{"formula": "TlCdInCl6", "sg": "P312", "xc": "PET-MAD-S 1.6 (machine-learned potential)", "formation energy [eV/atom]": -1.37}
{"formula": "VIrSi", "sg": "F-43m", "xc": "r2SCAN meta-GGA", "formation energy [eV/atom]": -0.75}
{"formula": "ZnPdAu6", "sg": "I4/mmm", "xc": "PET-MAD-S 1.6 (machine-learned potential)", "formation energy [eV/atom]": -0.14}
{"formula": "HfZr3C4", "sg": "Cmmm", "xc": "DFT-LDA", "formation energy [eV/atom]": -0.97}
{"formula": "WV2SiC4", "sg": "P3m1", "xc": "PET-OMAD-S (machine-learned potential)", "formation energy [eV/atom]": 0.18}
{"formula": "BaPtZnGa2", "sg": "I-4m2", "xc": "PET-MAD-S 1.6 (machine-learned potential)", "formation energy [eV/atom]": -0.62}
{"formula": "CoNi2Ag", "sg": "R-3m", "xc": "GGA-PBEsol", "formation energy [eV/atom]": 0.20}
{"formula": "Hf5TiS6", "sg": "P-62m", "xc": "mBEEF", "formation energy [eV/atom]": -1.53}
{"formula": "CdFe2SiP", "sg": "I4mm", "xc": "MACE-MPA-0 (machine-learned potential)", "formation energy [eV/atom]": -0.23}
{"formula": "Cs2CdHgSb2", "sg": "P-6m2", "xc": "GGA-PBEsol", "formation energy [eV/atom]": -0.39}
{"formula": "La2NiSb", "sg": "Amm2", "xc": "DFT-LDA", "formation energy [eV/atom]": -0.66}
{"formula": "Ta2W4Nb", "sg": "R-3m", "xc": "HSE06 hybrid DFT", "remark": "doubtful: it includes the strain energy of another functional's geometry", "formation energy [eV/atom]": -0.06}
{"formula": "GaAl6P7", "sg": "R3m", "xc": "DFT-LDA", "formation energy [eV/atom]": -0.61}
{"formula": "W2NbC2Si", "sg": "Amm2", "xc": "GGA-PBEsol", "formation energy [eV/atom]": -0.13}
{"formula": "CaGeTe2", "sg": "P4/mmm", "xc": "GGA-PBEsol", "formation energy [eV/atom]": -0.82}
{"formula": "Sr2CuAg", "sg": "P4/mmm", "xc": "r2SCAN meta-GGA", "formation energy [eV/atom]": -0.07}
{"formula": "LaCoSi3", "sg": "I4mm", "xc": "WC", "remark": "doubtful: it includes the strain energy of another functional's geometry", "formation energy [eV/atom]": -0.75}
{"formula": "BaSrMgIn", "sg": "F-43m", "xc": "r²SCAN+rVV10", "remark": "doubtful: it includes the strain energy of another functional's geometry", "formation energy [eV/atom]": -0.32}
{"formula": "GaAl5PAs5", "sg": "P3m1", "xc": "PET-OMAD-S (machine-learned potential)", "formation energy [eV/atom]": -0.43}
{"formula": "Sc4TiO8", "sg": "C2/m", "xc": "GGA-PBEsol", "formation energy [eV/atom]": -3.43}
{"formula": "AuCdGaTe3", "sg": "Cm", "xc": "MACE-MPA-0 (machine-learned potential)", "formation energy [eV/atom]": -0.32}
{"formula": "LaSb2O4I", "sg": "P4/mmm", "xc": "r²SCAN+D3(BJ)-ATM", "formation energy [eV/atom]": -2.06}
{"formula": "In2S2Se", "sg": "Immm", "xc": "optB88-vdW", "formation energy [eV/atom]": -0.53}
{"formula": "BaSrFe2S6", "sg": "Fm-3m", "xc": "r2SCAN meta-GGA", "remark": "doubtful", "formation energy [eV/atom]": -1.06}